Crystal	Method	Remark	Allen-Feldman thermal conductivity (100 K) [W/(m K)]	Allen-Feldman thermal conductivity (150 K) [W/(m K)]	Allen-Feldman thermal conductivity (200 K) [W/(m K)]	Allen-Feldman thermal conductivity (250 K) [W/(m K)]	Allen-Feldman thermal conductivity (400 K) [W/(m K)]	Allen-Feldman thermal conductivity (500 K) [W/(m K)]
melt-quenched amorphous Se<sub>0.59</sub>Te<sub>0.27</sub>As<sub>0.14</sub>	r2SCAN+rVV10	a learned potential made the glass; this method failed its lab check; its conductivities tend to be low	0.129	0.134	0.136	0.137	0.138	0.139